Computed values

## LaRh₂O₅ [Pnma]
r2SCAN results
net magnetic moment μ: 0.1 Bohr magnetons per atom

## Zr4MnCu [P4/mcc]
r2SCAN results
net magnetic moment μ: 0.0 Bohr magnetons per atom

## cesium tetrachlorochromate(II) [Cmce]
r2SCAN+U+rVV10 results
net magnetic moment μ: 0.6 Bohr magnetons per atom

## Ca₅GaSi₂ [I4/mcm]
r2SCAN results
net magnetic moment μ: 0.0 Bohr magnetons per atom

## Ni₆IrZn [P4/mmm]
r2SCAN results
net magnetic moment μ: 0.6 Bohr magnetons per atom

## Fr₂NaGdBr₆ [Fm-3m]
r2SCAN+rVV10 results
net magnetic moment μ: 0.7 Bohr magnetons per atom

## Ca2PtGaO6 [P21/c]
r2SCAN results
net magnetic moment μ: 0.0 Bohr magnetons per atom

## CuMg2TeO6 [P1]
r2SCAN+U results
net magnetic moment μ: 0.0 Bohr magnetons per atom